First-principles data

ZrO2(101) (P42/nmc) grown on MoS2(0001) (P63/mmc); r2SCAN+rVV10 with HSE06 band edges; band offset VBM(ZrO2) − VBM(MoS2) -2.47 eV; band offset CBM(ZrO2) − CBM(MoS2) 1.78 eV
P6/mmm YCu5(10-10) on I-42m Ag2BaGeS4(110); r2SCAN+rVV10; shortest nearest-neighbour distance across the interface 2.32 Å; interfacial dipole 0.236 eV
Sb(01-12)–1L GeSe interface; r2SCAN+rVV10; unrelaxed work of adhesion 0.415 J/m²; interface distance d 3.30 Å; work function Φ of the contact 4.22 eV; vacuum level shift on adding the 2D layer 0.140 eV
RbLuS2(10-11) (R-3m) grown on Si(100) (Fd-3m); r2SCAN+rVV10 with HSE06 band edges; band offset VBM(RbLuS2) − VBM(Si) -1.72 eV; band offset CBM(RbLuS2) − CBM(Si) 0.394 eV
Im-3m Nb(110) on Ia-3 Sc2O3(110); r2SCAN+rVV10 with HSE06 band edges (remark: this method failed a lab check: a barrier's change between two metals on one substrate); n-type Schottky barrier 1.43 eV; p-type Schottky barrier 4.25 eV
YB12(110) (Fm-3m) on Cr2O3(01-12) (R-3c); r2SCAN+rVV10; shortest nearest-neighbour distance across the interface 1.44 Å; interfacial dipole 1.52 eV
TiSi2(021) (Cmcm) on TiN(100) (Fm-3m); r2SCAN+rVV10; separation work 1.50 J/m²; shortest nearest-neighbour distance across the interface 1.89 Å; Φ(TiSi2) − Φ(TiN) 2.03 eV
I-42d CuInTe2(110) on I-42d AgAlTe2(110); r2SCAN+rVV10 with HSE06 band edges; band offset VBM(CuInTe2) − VBM(AgAlTe2) 0.442 eV; band offset CBM(CuInTe2) − CBM(AgAlTe2) -0.689 eV